PBEsol on HSE06 geometries run on zinc-blende GaP (F-43m), V_{Ga}–V_{P} center, charge -3, spin 1/2, about Cs symmetry, nucleus: P with 4 Ga at 2.35 to 2.39 Å, 2.39 Å from the atom with the most spin, mean of 2 alike (remark: the isotropic part lacks core polarization; in a test radical the isotropic part was over 25% off the all-electron value) finished: isotropic ³¹P hyperfine coupling constant = 114 MHz, ³¹P anisotropic hyperfine coupling constant b (A∥ = a + 2b) = 13.9 MHz
DD-PBE0 on HSE06 geometries run on zinc-blende InP (F-43m), point defect V_{In}, charge 0, spin 1/2, about Cs symmetry, nucleus: P with 4 In at 2.55 to 2.59 Å, 2.59 Å from the atom with the most spin (remark: a lower, rearranged state exists; the state is in doubt; the isotropic part lacks core polarization) finished: isotropic ³¹P hyperfine coupling constant = 152 MHz, ³¹P anisotropic hyperfine coupling constant b (A∥ = a + 2b) = 17.2 MHz